Simulation summary

| crystal | symmetry | functional | result | expt. |
|---|---|---|---|---|
| Hf2BN | Cmcm | r2SCAN | density 12.92 g/cm³; energy above competing phases 63 meV/atom; cohesive energy 7.27 eV/atom; states at Fermi level 0.24 per eV per atom | - |
| NiO(OH) | #166 | r2SCAN | density 4.54 g/cm³; energy above competing phases 14 meV/atom; cohesive energy 4.22 eV/atom; states at Fermi level 0.44 per eV per atom | NiO(OH) (β): density = 4.6 g/cm³ |
| Ta2RuB2 | P4/mbm | PBE | density 13.50 g/cm³; energy above competing phases 37 meV/atom; cohesive energy 7.78 eV/atom; states at Fermi level 0.39 per eV per atom | - |
| Pm₄Lu₂O₉ | #8 | r2SCAN | density 8.19 g/cm³; energy above competing phases 33 meV/atom | - |
| MnVO₄ | #65 | r2SCAN | density 4.94 g/cm³; cohesive energy 5.54 eV/atom; states at Fermi level 0.318 per eV per atom | - |
| Gd₃AuAl₅ | #189 | r2SCAN | density 6.97 g/cm³; energy above competing phases 50 meV/atom; cohesive energy 4.32 eV/atom; states at Fermi level 0.35 per eV per atom | - |
| LiVCl₃ | #12 | r2SCAN+U+rVV10 | density 2.63 g/cm³; energy above competing phases 29 meV/atom | - |
| Cu₃ScS₃ | #162 | r2SCAN | density 4.87 g/cm³; cohesive energy 4.44 eV/atom | - |
| K4Cu3F8 | I4/mmm | r2SCAN | density 3.31 g/cm³; energy above competing phases 103 meV/atom; cohesive energy 3.76 eV/atom | - |
| Mg₂NI | #33 | r2SCAN | density 3.64 g/cm³; cohesive energy 3.28 eV/atom | - |
| Hf₃AuN | #221 | PBE | density 14.45 g/cm³; energy above competing phases 33 meV/atom; cohesive energy 6.42 eV/atom; states at Fermi level 0.51 per eV per atom | - |
| AgRhO₃ | #204 | PBE | density 7.69 g/cm³; energy above competing phases 120 meV/atom; cohesive energy 3.92 eV/atom; states at Fermi level 0.62 per eV per atom | - |
| Li₂TiO₃ | #36 | r2SCAN | density 2.76 g/cm³; cohesive energy 5.53 eV/atom | Li2TiO3 (C2/c): density = 3418 kg/m³ |
| Au₄TlIn₄ | #97 | r2SCAN | density 10.31 g/cm³; cohesive energy 2.96 eV/atom; states at Fermi level 0.38 per eV per atom | - |
| KAuSe₂ | #127 | r2SCAN | density 5.86 g/cm³; energy above competing phases -51 meV/atom; cohesive energy 3.04 eV/atom | - |
| La₂Sb | #139 | PBE | density 6.72 g/cm³; energy above competing phases -9 meV/atom; cohesive energy 4.63 eV/atom; states at Fermi level 1.47 per eV per atom | density = 6.87 g/cm³ (298 K, X-ray density) |
| KTeO₂F | #8 | r2SCAN | density 3.78 g/cm³; energy above competing phases 119 meV/atom; cohesive energy 3.65 eV/atom | - |
| Li2AgCuO2 | Fmmm | r2SCAN | density 4.94 g/cm³; cohesive energy 3.82 eV/atom | - |
| CsAlGe₂O₆ | #88 | r2SCAN+rVV10 | density 3.97 g/cm³; cohesive energy 5.30 eV/atom | - |
| Na₄SrSI₄ | #59 | r2SCAN | density 3.71 g/cm³; energy above competing phases 38 meV/atom; cohesive energy 3.05 eV/atom | - |
| tongbaite (Cr₃C₂) | - | r2SCAN | density 6.71 g/cm³; energy above competing phases -4 meV/atom; cohesive energy 5.14 eV/atom; states at Fermi level 0.47 per eV per atom | density = 6.65 g/cm³ (tongbaite, single crystal, calculated from the unit cell), cohesive energy = 5.67 eV per atom (orthorhombic, atomization energy from thermochemical data at 298 K) |
| K₄AgInTe₄ | #23 | r2SCAN+rVV10 | density 3.99 g/cm³; cohesive energy 2.91 eV/atom | - |
| CdBrCl | #186 | r2SCAN+rVV10 | density 4.72 g/cm³; energy above competing phases 6 meV/atom; cohesive energy 2.61 eV/atom | - |
| rhombohedral LaMnO₃ | - | r2SCAN | density 6.71 g/cm³; cohesive energy 6.14 eV/atom; states at Fermi level 0.11 per eV per atom | density = 6.785 g/cm³ (trigonal R-3c, polycrystal, XRD Rietveld); LaMnO3 (perovskite, Pnma): cohesive energy = 6.084 eV per atom |